{"compound": "Ba2SnTiO6", "space_group": "Fm-3m", "system": "-1% uniaxial strain along [001]", "method": "rigid-ion Morse (force field)", "V/N [Å3/atom]": 13.4}
{"compound": "ZrTiVN3", "space_group": "P3m1", "system": "-0.8% uniaxial strain along [1-100]", "method": "DFT (r2SCAN)", "V/N [Å3/atom]": 10.0}
{"compound": "GaB5N5Sb", "space_group": "P3m1", "method": "DFT (r2SCAN)", "density of states N(E) averaged over approximately EF ± 0.4 eV [states/eV per atom]": 0.259}
{"compound": "LaYAl2O6", "space_group": "R32", "system": "-1.6% uniaxial strain along [0001]", "method": "DFT (LDA)", "theoretical Eg^dir [eV]": 4.440}
{"compound": "ScAuGa", "space_group": "P6_3mc", "system": "-1.6% biaxial strain in the (0001) plane", "method": "DFT (PBE)", "theoretical band gap [eV]": 0.00}
{"compound": "WMn2Sn", "space_group": "Fm-3m", "system": "+3.6% biaxial strain in the (001) plane", "method": "DFT (r2SCAN)", "remark": "doubtful", "density of states N(E) averaged over approximately EF ± 0.2 eV [states/eV per atom]": 0.228}
{"compound": "Au3Ag3Sn2", "space_group": "Pm", "method": "PET-OMat-S (machine-learned potential)", "wavenumber of the lowest-lying optical phonon at the Brillouin zone centre (negative if imaginary) [cm^-1]": 12.44}
{"compound": "AlBAs2", "space_group": "Amm2", "method": "DFT (LDA)", "density of states N(E) averaged over approximately EF ± 0.4 eV [states/eV per atom]": 0.115}
{"compound": "WMoS2Se2", "system": "sheet", "method": "GFN1-xTB (tight binding)", "remark": "without LO-TO splitting", "maximum zone-center phonon frequency (no LO-TO splitting) [cm^-1]": 399}
{"compound": "VS2", "space_group": "P-3m1", "method": "PBE+D3(BJ)", "E_form [eV atom⁻¹]": -0.98}
{"compound": "CaP6", "space_group": "Pm-3m", "method": "DFT (LDA)", "density of states N(E) averaged over approximately EF ± 0.2 eV [states/eV per atom]": 0.418}
{"compound": "TiSiO4 (titanium orthosilicate)", "space_group": "P-3m1", "method": "DFT (PBE)", "directional harmonic mean hole mass ⟨1/mh*⟩⁻¹ [mₑ]": 1.165}